DFT results

With ωB97X-D3(BJ), we obtain for gaseous V(OMe)2⁻ (triplet, anion of: dimethoxovanadium) a vanadium–oxygen distance (centre to ligand) of 1.804 angstrom and a bond angle ∠(O–V–O) of 180 deg.
With B3LYP-D4/C-PCM, we obtain for the fourth intermediate in the aqueous cleavage of the V-O bond of VO(OH)2-OVO(OH)2 (a cluster model of V2O5) by H2O2 (keeping its O-O bond) (3 further explicit waters, etchant at 1 mol/L, a path on which the metal first binds the new group; at this point: with the bond whole and a new group other than water on the metal) a distance between the central V and the leaving O of 1.939 angstrom.
Calculations on gaseous VO2Cl⁻ (doublet, anion of: chlorodioxovanadium) with ωB97X-D3(BJ) yield a vanadium–oxygen distance (centre to ligand) of 1.624 angstrom, an internuclear separation R(V–Cl) of 2.295 angstrom, a Cl–V–O angle of 121 deg and a bond angle ∠(O–V–O) of 118 deg.
Calculations on gaseous VOCl3⁻ (doublet, anion of: trichlorooxovanadium) with ωB97X-D3(BJ) yield an internuclear separation R(V–O) of 1.559 angstrom, a vanadium–chlorine distance (centre to ligand) of 2.261 angstrom, a smallest Cl–V–Cl bond angle of 104 deg, a widest Cl–V–Cl angle of 113 deg, a Cl-V-O bond angle (min.) of 106 deg and a max. bond angle Cl-V-O of 114 deg.